Within MACE-MPA-0 (machine-learned potential), Co$_3$Cu$_2$Ni in No. 8 (+1% uniaxial strain along [010]) is found to have a volume of 11.3 Å³/atom.
Co$_6$Ge$_3$Si$_3$Zr in No. 187 was studied in PBEsol, where its volume equals 12.3 Å³/atom.
Within MACE-MPA-0 (machine-learned potential), Pb$_2$ScTaO$_6$ (lead scandium tantalate) in No. 123 is found to have a volume of 13.8 Å³/atom.
B1 aluminum phosphide was studied in GFN1-xTB (tight binding), where its volume equals 17.4 Å³/atom.